First-principles data

Task: estimate the LAK result for TiCr2 [No. 227].
Answer: density of states within about 0.4 eV of the Fermi level 0.558 states/eV per atom

Task: estimate the r2SCAN+SOC result for Ba2MgAg3Sn4 [P-4m2].
Answer: density of states within about 0.4 eV of the Fermi level 0.404 states/eV per atom

Q: What does MACE-MPA-0 (machine-learned potential) give for Pt6Al8Si [No. 148]?
A: The formation energy is -0.92 eV/atom.

Q: What does r2SCAN+rVV10 give for Co on the Cu site in PdCuAl2 [No. 123] (site fraction 1/8) (remark: doubtful)?
A: The substitution energy is -0.29 eV.

Task: estimate the HSE06 result for Bi on the Hf site in β-hafnium molybdate [No. 15] (site fraction 1/4) (remark: doubtful: it includes the strain energy of another functional's geometry).
Answer: substitution energy 9.23 eV

Q: What does AM05 give for Ti6C3O2(110) surface [No. 12] (13.0 Å thin film) (remark: doubtful: it includes the strain energy of another functional's geometry)?
A: The surface energy is 2.99 J/m2.

Q: What does optB88-vdW give for YAuSi [No. 186]?
A: The density of states within about 0.4 eV of the Fermi level is 0.432 states/eV per atom.

Q: What does PBEsol give for the (010) surface of CaPtSi [Pnma] (4.3 Å film)?
A: The density of states within about 0.2 eV of the Fermi level is 0.601 states/eV per atom.